Calculated properties

HSE06 hybrid DFT run on Cd1 Li1 Rb1 S2 [I-4m2], V(Li)^0 defect, 25-atom supercell finished: calculated maximum bandgap in the neighbourhood of the Fermi energy = 3.040 eV, calculated ε(lowest unoccupied) − ε(highest occupied) = 0.000 eV
HSE06 hybrid DFT run on Fe1 V11 [Immm], (0 0 1) facet, 6.2-Å-thick slab finished: E_vac − E_F = 5.00 eV
HSE06 hybrid DFT run on Al6 As4 P1 Sb1 [Pm], Se(Sb) defect, 1-in-4 replacement finished: calculated maximum bandgap in the neighbourhood of the Fermi energy = 1.800 eV, calculated ε(lowest unoccupied) − ε(highest occupied) = 0.000 eV
r2SCAN meta-GGA run on C2 P1 Sc6 Se3 [P-1], Sc(i)^0 defect, 36-atom supercell finished: largest displacement magnitude among host-lattice atoms = 0.566 Å
HSE06 hybrid DFT run on orthorhombic SiS2, Rh(Si) defect, 10% Rh doping finished: calculated ε(lowest unoccupied) − ε(highest occupied) = 1.429 eV, net magnetic moment of the simulation cell (spin only) = 1 Bohr magnetons, largest atomic spin magnetic moment = 0.490 Bohr magnetons
r2SCAN meta-GGA run on Rb2AgCrCl6 [Fm-3m], neutral Ag-on-Cr antisite, 40-atom cell (remark: doubtful) finished: net magnetic moment of the simulation cell (spin only) = 9.001 Bohr magnetons
r2SCAN+D3(BJ) run on O2 S2 Sn1 Sr2 [C2/m] finished: calculated lowest direct bandgap = 3.066 eV
HISS run on Al1 C2 S1 Ti4 [P-6m2], (11-20) facet, 6.2-Å-thick slab (remark: doubtful: it includes the strain energy of another functional's geometry) finished: surface energy σ = 2.56 J m-2
r2SCAN+D3(BJ) run on Hf2 Se5 Te3 Ti2 [Pm], 2D sheet, 1L nanosheet finished: ΔH_f = -1.12 eV per atom
HISS+SOC run on B4 La2 Rh5 [Fmmm] finished: N(E) within ~0.4 eV of E_F = 0.238 states/eV per atom
EAM (force field) run on Al1 Ta1 Ti1 [P63/mmc] finished: volume = 18.2 A^3/atom
DFT (PBEsol) run on Cu5 Ge1 [C2/m], (1 0 0) facet, 3.8-Å-thick slab (remark: doubtful) finished: E_vac − E_F = 4.26 eV
r2SCAN+D4 run on Cd8 S2 Se5 Te1 [Cm], Te(Se)^0 defect (site 5 of 5), 32-atom host supercell, chemical potentials taken from the elemental phases (remark: doubtful: it includes the strain energy of another functional's geometry) finished: E_form = 0.49 eV
mBEEF run on Ga6 Y1 [P4/nbm], (1 0 1) facet, 11.6-Å-thick slab finished: E_vac − E_F = 4.21 eV
SOGGA run on Zr2NbVN4 [P1] finished: N(E) within ~0.4 eV of E_F = 0.340 states/eV per atom
DFT (PBEsol) run on Cd1 F6 Ni1 Rb2 [Fm-3m], V(F)^0 defect, 30-atom supercell (remark: not the ground state) finished: net magnetic moment of the simulation cell (spin only) = 5 Bohr magnetons, largest atomic spin magnetic moment = 1.623 Bohr magnetons